Compound; Case; Method; Remark; Result
Mg at an Ta site in a-Ta39Al14N47; mean over sites; r2SCAN meta-GGA; "not checked against measurements; a learned potential made the glass"; substitutional formation energy referenced to bulk Mg and bulk Ta 0.42 eV
solid Mn(C5H4I)(CO)3 (C5H4I has SMILES Ic1cc[cH-]c1); molecular crystal, space group P212121, 4 formula units per primitive cell; r2SCAN-D4//rev-vdW-DF2; the same calculation in rev-vdW-DF2 missed its lab check on differences between like compounds; "electronic sublimation energy (no vibrational corrections) 87.2 kJ mol⁻¹; solid-to-gas enthalpy change at 298 K 82.1 kJ mol⁻¹; dispersion component (D4) of the static energy of sublimation 48.8 kJ mol⁻¹"
H solute at the bcc W Σ7 (321)[-111] STGB; interstitial, 5.32 solute atoms per nm²; PBEsol + Landauer transport; "the same calculation in r2SCAN missed its lab check on pure metals' clean boundaries; may not be converged"; "RA_doped − RA_clean -0.010 fΩ m²; area-specific resistance 1.09 fΩ m²; mean electron reflection probability 50.0 %; Landauer G/A 0.4572 ×10¹⁵ S/m²"
Si0.5Ge0.5(100) p(2×2) buckled-dimer surface with 9.8 Cl atoms nm⁻² adsorbed on the initially clean surface; 1.23 nm² cell; r2SCAN+rVV10; "a rebuilt layer, which a real surface needn't reach; from a provisional projection; one random arrangement of the alloy"; "mean Cl-Si ICOHP for added Cl bonded to 1 Si -7.15 eV; mean chlorine–silicon bond order (ICOBI) for added chlorine bound to 1 Si 0.88"
aqueous conversion of [Ce(O2)(H2O)7]²⁺ (distorted tricapped trigonal prismatic, singlet, ligand bound by 2 O) to [Ce(O2)(H2O)6]²⁺ (dodecahedral, singlet, ligand bound by 2 O); "balanced by liquid water; ligand, in any protonation state: peroxide"; r2SCAN-D4/SMD//B3LYP-D4 with no outer waters; not checked against measurements; standard-state Gibbs free energy change (25 °C) -1.6 kJ mol⁻¹
gaseous Mn(iPr-amd)2; name: bis(N,N'-diisopropylacetamidinato)manganese; G0W0@ωB97X-D3(BJ)//ωB97X-D3(BJ); not checked against measurements; "binding energy of occupied level 31, counted from the highest, with levels of like energy grouped 18.5 eV; binding energy of occupied level 32, counted from the highest, with levels of like energy grouped 19.8 eV; binding energy of occupied level 33, counted from the highest, with levels of like energy grouped 22.0 eV; binding energy of occupied level 34, counted from the highest, with levels of like energy grouped 23.1 eV; binding energy of occupied level 35, counted from the highest, with levels of like energy grouped 23.1 eV; binding energy of occupied level 36, counted from the highest, with levels of like energy grouped 24.6 eV"
substitutional Sc at the Rh site 4.3 Å below the Al/Rh-terminated RhAl(110) surface; -; rev-vdW-DF2; -; "height of the scandium atom over the uppermost atoms of the pristine surface -4.23 Å; off-centre displacement of the scandium atom 0.10 Å; d_min(Sc–Al) 2.70 Å; d_min(Sc–Rh) 2.84 Å; Bader charge of the scandium atom 1.23 e; maximal displacement magnitude among host atoms 0.22 Å"
amorphous oxide of In and Ga in the atomic ratio 1:1; "In atom (bonded to 5 O; 3.61 Å from the defect) at interstitial H (charge -1; as H on metal; nearest metals Ga at 1.7 Å, In at 1.8 Å, Ga at 2.7 Å, In at 3.1 Å and Ga at 3.3 Å)"; HSE06 on r2SCAN geometries; "such values missed their lab check, which had only other elements; a learned potential made the glass; usually not the lowest form at this charge; includes a lasting rearrangement of the glass"; C_Q(¹¹⁵In) -252 MHz
La2O3 with an amorphous structure; reaction La-O + NH3 → La-NH2 + H-O of one molecule with one La-O bond, at one 2.36 Å bond picked as typical, with the attacked La bonded to 6 O, and the leaving O to 4 La at angles of 100°, 120° and 133° to the bond; PBE0-D3(BJ) on r2SCAN+rVV10 geometries; "not checked against measurements; a learned potential made the glass; other bonds change too; the search is unsure in glasses with a metal"; encounter complex energy relative to the infinitely separated molecule and glass 0.15 eV
bare TiN(100); "C atom (in CH3; bonded to 3 H, and to Ti of the surface; one of 2 alike) of the adsorbed product of the step AlMe2* → AlMe* + Me* (earlier: AlMe3 monomer dissociates at its bond to Me), coverage 0.86 per nm²"; r2SCAN ΔSCF on r2SCAN+rVV10 geometries; "its lab check passed, but had no case like this; the program warned about the relaxation's electronic state; the product may have lower forms"; C 1s core-level binding energy relative to E_F (calibrated against one experimental peak) 282.87 eV
amorphous oxide of In and Zn in the atomic ratio 1:5; "Zn atom (bonded to 4 O; 3.67 Å from the defect) at an O vacancy (charge 0; the missing O was bonded to 4 Zn; nearest metals Zn at 1.6 Å, Zn at 1.7 Å, Zn at 1.8 Å, Zn at 2.5 Å and In at 3.0 Å)"; HSE06 on r2SCAN geometries; "such values missed their lab check; a learned potential made the glass; it may ionize in a larger cell"; ⁶⁷Zn C_Q 14.9 MHz
(2×1)-reconstructed Si(100) surface with each dimer atom capped by a single Br; etch step (*Si)2(*SiBr)SiBr + H2O(g) + H2O(g) → (*Si)2(*SiBr)Si(OH) + HBr(g) + H2O(g) (H2O replacing Br, with a second H2O as the proton's relay), 1.18 nm² cell; r2SCAN+rVV10; this method missed its lab check on barriers; "reaction barrier measured from the adsorbed initial state 0.52 eV; transition-state energy relative to the separated reactants -0.11 eV; reverse activation energy relative to the adsorbed products 0.61 eV; effective barrier (largest energy rise from an earlier to a later state along the pathway, including desorption) 0.84 eV"